Computed values

[r2SCAN with HSE06 band edges] c-boron monoarsenide, interstitial Cr atom (Cr(i)) (remark: a lower state may be missing; a further charge may be stable): lower end of the stable charge-state range = 0.00 e
[PBE0-D3(BJ)//ωB97X-D3(BJ)] dissociative electron attachment to gas-phase In(SiH3)3 forming SiH3⁻ and In(SiH3)2 (remark: not checked against measurements): thermodynamic energy threshold E_thr at 0 K = 1.22 eV
[PW6B95-D3(BJ)//ωB97X-D3(BJ)] the gas-phase oxygen transfer MoOCl4 + CO → MoCl4 + CO2 (remark: the same calculation in ωB97M-V missed its lab check on activation energies; a far lower saddle may exist): TS enthalpy relative to isolated reactants (triplet surface, T = 298 K) = 212.3 kJ/mol
[PBEsol ΔSCF on HSE06 geometries] Si(001) channel with Al-doped HfO2/SiO2 as gate dielectric, O atom (bonded to 2 Si at 1.60 to 1.66 Å with an angle of 165°; 1.3 Å into the amorphous SiO2 from the Si/SiO2 interface at the channel's lower face) in a stack (remark: atoms' shifts narrowly missed their lab check; one small model of the interface): O 1s binding energy shift with respect to the average peak position within the amorphous SiO2 on the upper surface of the channel = 0.12 eV, initial-state contribution to the O 1s core-level shift relative to the mean line position inside the amorphous SiO2 on the upper face of the channel = 0.67 eV, screening term in ΔE_B(O 1s), with zero at the interior mean of the a-SiO2 film on the top surface of the channel = -0.55 eV